## amorphous In-Ga mixed oxide with a molar In-to-Ga ratio of 1:2, Ga atom (bonded to 4 O; 3.16 Å from the defect) at interstitial H (charge +1; as a hydroxyl; nearest metals Ga at 2.4 Å, In at 2.6 Å, Ga at 3.1 Å, Ga at 3.2 Å and In at 3.2 Å)
DFT (r2SCAN) results
remark: such values missed their lab check; a learned potential made the glass; includes a lasting rearrangement of the glass
⁷¹Ga quadrupole coupling constant (C_Q): 13.8 MHz
asymmetry parameter η of the electric field gradient tensor: 0.33

## amorphous In-Ga-Zn oxide (In:Ga:Zn = 1:4:1), Ga atom (bonded to 4 O; 3.90 Å from the defect) at an O vacancy holding two H (charge +2; as one H on metal and a hydroxyl; the missing O was bonded to 3 Ga and 1 Zn; nearest metals Ga at 1.8 Å, Ga at 2.0 Å, Ga at 2.4 Å, Zn at 2.7 Å and Ga at 3.5 Å)
HSE06 on r2SCAN geometries results
remark: such values missed their lab check; a learned potential made the glass
⁷¹Ga quadrupole coupling constant (C_Q): 7.9 MHz

## amorphous Ga-Zn mixed oxide with a molar Ga-to-Zn ratio of 2:1, Ga atom (bonded to 4 O at 1.84 to 1.90 Å), defect-free, melt-quenched sample 8
LAK on r2SCAN geometries results
remark: such values missed their lab check; a learned potential made the glass
⁷¹Ga quadrupole coupling constant (C_Q): 19.2 MHz

## amorphous In-Ga mixed oxide with a molar In-to-Ga ratio of 1:5, Ga atom (bonded to 5 O; 3.80 Å from the defect) at an O vacancy holding one H (charge +1; as H on metal; the missing O was bonded to 3 Ga; nearest metals Ga at 1.8 Å, Ga at 1.9 Å, Ga at 2.2 Å, Ga at 3.6 Å and Ga at 3.8 Å)
DFT (r2SCAN) results
remark: such values missed their lab check; a learned potential made the glass
⁷¹Ga quadrupole coupling constant (C_Q): -18.2 MHz
asymmetry parameter η of the electric field gradient tensor: 0.16

## a-In–Ga–Zn–O with cation ratio In:Ga:Zn = 2:1:1, Ga atom (bonded to 4 O; 3.36 Å from the defect) at an O vacancy with one H 2.3 Å away (charge -1; as H on metal; the missing O was bonded to 1 In, 1 Ga and 1 Zn; the metals nearest to the vacant site are Ga at 1.6 Å, In at 1.8 Å, Zn at 2.6 Å, Zn at 2.9 Å and Ga at 3.4 Å)
HSE06 on r2SCAN geometries results
remark: such values missed their lab check; a learned potential made the glass; metals trap two of the electrons, and in HSE06 such forms are almost never as stable as charge +1
⁷¹Ga quadrupole coupling constant (C_Q): 17.6 MHz

## amorphous Ga-Zn mixed oxide with a molar Ga-to-Zn ratio of 5:1, Ga atom (bonded to 4 O; 3.70 Å from the defect) at interstitial H (charge -1; as a hydroxyl; nearest metals Ga at 2.4 Å, Ga at 2.5 Å, Ga at 2.6 Å, Ga at 2.6 Å and Ga at 2.9 Å)
DFT (r2SCAN) results
remark: such values missed their lab check; a learned potential made the glass; metals trap two of the electrons; includes a lasting rearrangement of the glass
⁷¹Ga quadrupole coupling constant (C_Q): 21.7 MHz
asymmetry parameter η of the electric field gradient tensor: 0.20

## a-In–Ga–Zn–O with cation ratio In:Ga:Zn = 2:3:1, Ga atom (with a share of the trapped electrons; neighbours O at 1.86, 1.93 and 1.94 Å; nearest metal Ga at 2.49 Å; 3.1 Å from the defect) at interstitial H (charge -1; as a hydroxyl; nearest metals In at 2.3 Å, Ga at 2.5 Å, Ga at 2.6 Å, Ga at 2.7 Å and Zn at 3.0 Å)
DFT (r2SCAN) results
remark: such values missed their lab check; a learned potential made the glass; metals trap two of the electrons, and in HSE06 such forms are almost never as stable as charge +1; includes a lasting rearrangement of the glass
⁷¹Ga quadrupole coupling constant (C_Q): -24.0 MHz
asymmetry parameter η of the electric field gradient tensor: 0.70

## amorphous Ga2O3, Ga atom (bonded to 4 O at 1.84 to 1.89 Å) (the lower in coupling of 2 such), defect-free, melt-quenched sample 7
LAK on r2SCAN geometries results
remark: such values missed their lab check; a learned potential made the glass
⁷¹Ga quadrupole coupling constant (C_Q): -5.3 MHz